First-principles data

- monoclinic lead palladium protactinium selenide PbPdPaSe$_3$ (No. 11): r²SCAN+rVV10 EFG V$_{zz}$ (Pb) -17.2 ×10²¹ V/m², η$_Q$(Pb) 0.67